compound	symmetry	case	observed	functional	remark	result
alpha-molybdenum disilicide	-	[110] axis strained uniaxially by -0.8%	-	PBEsol+SOC	-	density of states within about 0.2 eV of the Fermi energy 0.090 states/eV per atom
CuAu-ordered In0.5Ga0.5Sb	-	sheared by +1.8% between the [110] and [001] axes	unstrained In0.5Ga0.5Sb (alloy, F-43m): band gap = 0.43 eV	RPBE	-	computed energy band gap 0.00 eV
AlB2-type yttrium diboride	-	[1-100] axis strained by +1.5%, remaining dimensions unchanged	-	GGA-PBEsol	-	average nearest-neighbour interatomic distance 2.158 Å; smallest first-neighbour distance of boron 1.891 Å; maximum first-shell B–neighbour separation r_max 1.927 Å
trigonal YAgOS	P3m1, no. 156	-	-	GGA-PBEsol	-	lattice parameter a 4.714 Å; lattice parameter c 4.532 Å; volumetric mass density 4.662 g/cm^3; average nearest-neighbour interatomic distance 2.206 Å
tetragonal ZrSi5N8	I-4, no. 82	-0.75% biaxial strain parallel to (001)	-	GFN1-xTB (tight binding)	-	average volume per atom 11.0 Å³ per atom
trigonal Al4TeSe2S	P3m1, no. 156	-	-	HSE06 hybrid DFT	-	computed energy band gap 1.38 eV
hexagonal MgCo6Si6	P6/mmm, no. 191	-	-	PET-OMat-S (machine-learned potential)	without LO-TO splitting	ω_max(Γ) 503 cm^-1
Cd3Hg3Zn2Se8	Cmm2	-	-	GGA-PBEsol	-	lattice parameter a 8.466 Å; lattice constant b 8.467 Å; lattice parameter c 11.97 Å; volumetric mass density 6.587 g/cm^3; average nearest-neighbour interatomic distance 2.526 Å; smallest first-neighbour distance of zinc 2.457 Å
tetragonal Zn8SnSiGe2	I4/mmm, no. 139	-	-	PET-OMat-S (machine-learned potential)	without LO-TO splitting	ω_max(Γ) 276 cm^-1
Cd2HgS2Se	P3m1	+1.6% biaxial strain in the (0001) plane	-	PET-MAD-S 1.6 (machine-learned potential)	-	average volume per atom 27.2 Å³ per atom
AuTlTe2	I-4m2	-	-	r2SCAN meta-GGA	-	volumetric mass density 8.902 g/cm^3; average nearest-neighbour interatomic distance 2.895 Å; lattice parameter a 3.889 Å; lattice parameter c 16.20 Å; avg. NN distance at the Au site (4 neighbors) 2.687 Å
triclinic LiAgCO3	P1, no. 1	P1 ordering, 67% unlike pairs	-	HSE06@PBE	-	computed energy band gap 3.45 eV